Computed values

Calculations on an O atom (bonded to 1 In, 1 Ga and 2 Zn; 2.50 Å from the defect) at interstitial H (charge -1; as a hydroxyl; nearest metals In at 2.3 Å, Zn at 2.5 Å, In at 2.6 Å, Zn at 2.8 Å and In at 2.9 Å) in a-In–Ga–Zn–O with cation ratio In:Ga:Zn = 4:2:3 with HSE06 on r2SCAN geometries (remark: such values missed their lab check; a learned potential made the glass; metals trap two of the electrons, and in HSE06 such forms are almost never as stable as charge +1; includes a lasting rearrangement of the glass) yield a quadrupole coupling C_Q of ¹⁷O of -3.04 MHz.